Within DFT (r2SCAN), Ni2Rh3Ir2 (P-1) is found to have a Ni 3d PDOS per atom integrated over occupied states of 8.7, an EF-referenced center of mass of the occupied Ni 3d partial DOS of -2.04 eV, a Rh 4d PDOS per atom integrated over occupied states of 8.2, an EF-referenced center of mass of the occupied Rh 4d partial DOS of -3.25 eV, an Ir 5d PDOS per atom integrated over occupied states of 7.8 and an EF-referenced center of mass of the occupied Ir 5d partial DOS of -3.84 eV.

Within DFT (r2SCAN), Cr1 Ga1 Se3 (Pnma) is found to have a Ga 4s PDOS per atom integrated over occupied states of 1.0, a centroid of the occupied Ga 4s PDOS (E_VBM = 0) of -7.21 eV, a Ga 4p PDOS per atom integrated over occupied states of 1.7, a Cr 3d PDOS per atom integrated over occupied states of 4.7, a centroid of the occupied Cr 3d PDOS (E_VBM = 0) of -1.90 eV and a Se 4p PDOS per atom integrated over occupied states of 4.5.

Ca1 Se3 Zr1 (Pnma) was studied in r2SCAN+rVV10, where its Zr 4d PDOS per atom integrated over occupied states equals 2.6, its Se 4p PDOS per atom integrated over occupied states equals 4.9 and its centroid of the occupied Se 4p PDOS (E_VBM = 0) equals -2.54 eV.

Within r2SCAN+rVV10, C7H7IO2 (P21) is found to have an I 5p PDOS per atom integrated over occupied states of 4.9 and a centroid of the occupied I 5p PDOS (E_VBM = 0) of -1.48 eV.

C₇H₃BrFNO₃ (P2₁) was studied in r2SCAN+rVV10, where its N 2p PDOS per atom integrated over occupied states equals 1.8, its centroid of the occupied N 2p PDOS (E_VBM = 0) equals -7.68 eV, its Br 4p PDOS per atom integrated over occupied states equals 4.9, its centroid of the occupied Br 4p PDOS (E_VBM = 0) equals -2.12 eV, its F 2p PDOS per atom integrated over occupied states equals 5.3 and its centroid of the occupied F 2p PDOS (E_VBM = 0) equals -5.95 eV.

Within DFT (r2SCAN), Li1 Na1 S4 Y2 (Imma) is found to have an Y 4d PDOS per atom integrated over occupied states of 1.8, a S 3p PDOS per atom integrated over occupied states of 4.9 and a centroid of the occupied S 3p PDOS (E_VBM = 0) of -1.56 eV.

Within DFT (r2SCAN), Au1 Rh6 Zn5 (Immm) is found to have a Rh 4d PDOS per atom integrated over occupied states of 8.6, an EF-referenced center of mass of the occupied Rh 4d partial DOS of -2.02 eV, an Au 5d PDOS per atom integrated over occupied states of 9.6, an EF-referenced center of mass of the occupied Au 5d partial DOS of -4.82 eV, a Zn 3d PDOS per atom integrated over occupied states of 10 and an EF-referenced center of mass of the occupied Zn 3d partial DOS of -6.78 eV.

La2 Sn1 (I4/mmm) was studied in DFT (r2SCAN), where its Sn 5p PDOS per atom integrated over occupied states equals 2.8 and its EF-referenced center of mass of the occupied Sn 5p partial DOS equals -1.81 eV.

Within r2SCAN+rVV10, Au1 Mn1 Te4 (P2/m) is found to have a Mn 3d PDOS per atom integrated over occupied states of 5.4, an EF-referenced center of mass of the occupied Mn 3d partial DOS of -3.50 eV, an Au 5d PDOS per atom integrated over occupied states of 9.5, an EF-referenced center of mass of the occupied Au 5d partial DOS of -5.07 eV, a Te 5s PDOS per atom integrated over occupied states of 1.9 and an EF-referenced center of mass of the occupied Te 5s partial DOS of -11.55 eV.

Within DFT (r2SCAN), Au14ZnGa (Cmmm) is found to have an Au 5d PDOS per atom integrated over occupied states of 9.8, an EF-referenced center of mass of the occupied Au 5d partial DOS of -4.51 eV, a Zn 3d PDOS per atom integrated over occupied states of 10, an EF-referenced center of mass of the occupied Zn 3d partial DOS of -7.85 eV, a Ga 4s PDOS per atom integrated over occupied states of 1.4 and an EF-referenced center of mass of the occupied Ga 4s partial DOS of -6.75 eV.

Within DFT (r2SCAN), HfTiIr2As2 (Pm) is found to have an As 4s PDOS per atom integrated over occupied states of 1.6, a centroid of the occupied As 4s PDOS (E_VBM = 0) of -11.84 eV, an As 4p PDOS per atom integrated over occupied states of 3.7 and a centroid of the occupied As 4p PDOS (E_VBM = 0) of -4.08 eV.

Within r2SCAN+rVV10, C₈H₇BF₃K (Pca2₁) is found to have a H 1s PDOS per atom integrated over occupied states of 0.7, a centroid of the occupied H 1s PDOS (E_VBM = 0) of -5.30 eV, a F 2p PDOS per atom integrated over occupied states of 5.5 and a centroid of the occupied F 2p PDOS (E_VBM = 0) of -4.97 eV.

Within r2SCAN+U, Fe1 In1 Mg1 O4 (Imma) is found to have an O 2p PDOS per atom integrated over occupied states of 5.2 and a centroid of the occupied O 2p PDOS (E_VBM = 0) of -2.12 eV.

Al1 Ga1 Zn1 (C2/m) was studied in DFT (r2SCAN), where its Al 3p PDOS per atom integrated over occupied states equals 2.3 and its EF-referenced center of mass of the occupied Al 3p partial DOS equals -4.84 eV.

Within DFT (r2SCAN), Y2RuCu3Ga4 (P-4m2) is found to have an Y 4d PDOS per atom integrated over occupied states of 2.0, an EF-referenced center of mass of the occupied Y 4d partial DOS of -2.48 eV, a Ru 4d PDOS per atom integrated over occupied states of 7.5, an EF-referenced center of mass of the occupied Ru 4d partial DOS of -2.02 eV, a Cu 3d PDOS per atom integrated over occupied states of 9.7 and an EF-referenced center of mass of the occupied Cu 3d partial DOS of -3.54 eV.

Within r2SCAN+rVV10, Cl3 H6 N3 O1 Ru1 (P2₁/c) is found to have a H 1s PDOS per atom integrated over occupied states of 0.4, a centroid of the occupied H 1s PDOS (E_VBM = 0) of -7.18 eV, a Cl 3p PDOS per atom integrated over occupied states of 5.5 and a centroid of the occupied Cl 3p PDOS (E_VBM = 0) of -2.04 eV.

Cu2 Si1 Zn1 (R-3m) was studied in DFT (r2SCAN), where its Cu 3d PDOS per atom integrated over occupied states equals 9.7, its EF-referenced center of mass of the occupied Cu 3d partial DOS equals -3.82 eV, its Zn 3d PDOS per atom integrated over occupied states equals 10, its EF-referenced center of mass of the occupied Zn 3d partial DOS equals -7.96 eV, its Si 3p PDOS per atom integrated over occupied states equals 3.0 and its EF-referenced center of mass of the occupied Si 3p partial DOS equals -5.29 eV.

Ba1 Bi2 Ni2 (C2/m) was studied in DFT (r2SCAN), where its Bi 6p PDOS per atom integrated over occupied states equals 3.9 and its EF-referenced center of mass of the occupied Bi 6p partial DOS equals -3.09 eV.

Within r2SCAN+U, Cu1 Ir1 O4 Zn1 (Imma) is found to have an O 2p PDOS per atom integrated over occupied states of 5.1 and an EF-referenced center of mass of the occupied O 2p partial DOS of -4.69 eV.

Ir2 La6 Rh1 Ru1 (R3) was studied in DFT (r2SCAN), where its Rh 4d PDOS per atom integrated over occupied states equals 8.4, its EF-referenced center of mass of the occupied Rh 4d partial DOS equals -2.37 eV, its Ir 5d PDOS per atom integrated over occupied states equals 8.0 and its EF-referenced center of mass of the occupied Ir 5d partial DOS equals -2.60 eV.

Pb2InGaS5 (Cmc21) was studied in DFT (r2SCAN), where its Ga 4s PDOS per atom integrated over occupied states equals 1.0, its centroid of the occupied Ga 4s PDOS (E_VBM = 0) equals -7.61 eV, its Ga 4p PDOS per atom integrated over occupied states equals 1.7, its S 3p PDOS per atom integrated over occupied states equals 4.7 and its centroid of the occupied S 3p PDOS (E_VBM = 0) equals -2.35 eV.

CsRbBr2 (P4/mmm) was studied in r2SCAN+rVV10, where its Cs 5p PDOS per atom integrated over occupied states equals 6.0, its centroid of the occupied Cs 5p PDOS (E_VBM = 0) equals -6.10 eV, its Rb 4p PDOS per atom integrated over occupied states equals 6.0, its centroid of the occupied Rb 4p PDOS (E_VBM = 0) equals -9.01 eV, its Br 4p PDOS per atom integrated over occupied states equals 5.8 and its centroid of the occupied Br 4p PDOS (E_VBM = 0) equals -0.37 eV.

Y8Ga3Te4Se (R-3m) was studied in r2SCAN+rVV10, where its Y 4d PDOS per atom integrated over occupied states equals 2.0, its EF-referenced center of mass of the occupied Y 4d partial DOS equals -2.48 eV, its Ga 4s PDOS per atom integrated over occupied states equals 1.2, its EF-referenced center of mass of the occupied Ga 4s partial DOS equals -5.92 eV, its Ga 4p PDOS per atom integrated over occupied states equals 2.5 and its EF-referenced center of mass of the occupied Ga 4p partial DOS equals -1.05 eV.

Within r2SCAN+rVV10, Cl2 Cs2 I4 Nb1 (I4/mmm) is found to have a Cs 5p PDOS per atom integrated over occupied states of 6.0, a centroid of the occupied Cs 5p PDOS (E_VBM = 0) of -8.03 eV, a Nb 4d PDOS per atom integrated over occupied states of 3.7, an I 5p PDOS per atom integrated over occupied states of 5.4, a centroid of the occupied I 5p PDOS (E_VBM = 0) of -2.08 eV and a Cl 3p PDOS per atom integrated over occupied states of 5.4.

Within r2SCAN+rVV10, C8H28Cu2N12O6S6 (P-1) is found to have a N 2p PDOS per atom integrated over occupied states of 3.9, a centroid of the occupied N 2p PDOS (E_VBM = 0) of -6.96 eV, a H 1s PDOS per atom integrated over occupied states of 0.4, a centroid of the occupied H 1s PDOS (E_VBM = 0) of -9.17 eV, a S 3p PDOS per atom integrated over occupied states of 4.4 and a centroid of the occupied S 3p PDOS (E_VBM = 0) of -3.24 eV.

Within r2SCAN+rVV10, K2 Mg1 S6 Zr2 (C2/m) is found to have a K 3p PDOS per atom integrated over occupied states of 6.0, a centroid of the occupied K 3p PDOS (E_VBM = 0) of -13.09 eV, a Zr 4d PDOS per atom integrated over occupied states of 2.5, a S 3p PDOS per atom integrated over occupied states of 4.9 and a centroid of the occupied S 3p PDOS (E_VBM = 0) of -1.95 eV.

Within DFT (r2SCAN), Ba3Pt8Ga (R3m) is found to have a Ba 5p PDOS per atom integrated over occupied states of 5.9, an EF-referenced center of mass of the occupied Ba 5p partial DOS of -13.14 eV, a Pt 5d PDOS per atom integrated over occupied states of 9.1, an EF-referenced center of mass of the occupied Pt 5d partial DOS of -2.93 eV, a Ga 4s PDOS per atom integrated over occupied states of 1.6 and an EF-referenced center of mass of the occupied Ga 4s partial DOS of -5.46 eV.

H4 N1 O7 P2 V1 (P2₁/c) was studied in r2SCAN+U, where its P 3p PDOS per atom integrated over occupied states equals 1.1, its centroid of the occupied P 3p PDOS (E_VBM = 0) equals -6.83 eV, its O 2p PDOS per atom integrated over occupied states equals 5.0 and its centroid of the occupied O 2p PDOS (E_VBM = 0) equals -4.51 eV.

Within r2SCAN+rVV10, C₁₂H₁₆N₂O (P-1) is found to have a C 2p PDOS per atom integrated over occupied states of 2.8, a centroid of the occupied C 2p PDOS (E_VBM = 0) of -5.30 eV, a H 1s PDOS per atom integrated over occupied states of 0.6, a centroid of the occupied H 1s PDOS (E_VBM = 0) of -5.89 eV, an O 2p PDOS per atom integrated over occupied states of 4.7 and a centroid of the occupied O 2p PDOS (E_VBM = 0) of -3.45 eV.

Within DFT (r2SCAN), Y4Se3S (Cmmm) is found to have an Y 4d PDOS per atom integrated over occupied states of 2.2, a Se 4p PDOS per atom integrated over occupied states of 4.6, an EF-referenced center of mass of the occupied Se 4p partial DOS of -5.11 eV, a S 3p PDOS per atom integrated over occupied states of 4.5 and an EF-referenced center of mass of the occupied S 3p partial DOS of -5.81 eV.

As2 O12 S1 Zr2 (Cc) was studied in DFT (r2SCAN), where its Zr 4d PDOS per atom integrated over occupied states equals 1.7, its centroid of the occupied Zr 4d PDOS (E_VBM = 0) equals -3.42 eV, its As 4s PDOS per atom integrated over occupied states equals 0.5, its centroid of the occupied As 4s PDOS (E_VBM = 0) equals -8.18 eV, its As 4p PDOS per atom integrated over occupied states equals 1.1 and its centroid of the occupied As 4p PDOS (E_VBM = 0) equals -4.48 eV.

C₂₈H₃₂Cl₂MnN₈O₂ (P-1) was studied in r2SCAN+rVV10, where its C 2p PDOS per atom integrated over occupied states equals 2.7, its centroid of the occupied C 2p PDOS (E_VBM = 0) equals -6.34 eV, its O 2p PDOS per atom integrated over occupied states equals 5.1, its centroid of the occupied O 2p PDOS (E_VBM = 0) equals -5.94 eV, its Cl 3p PDOS per atom integrated over occupied states equals 5.7 and its centroid of the occupied Cl 3p PDOS (E_VBM = 0) equals -2.29 eV.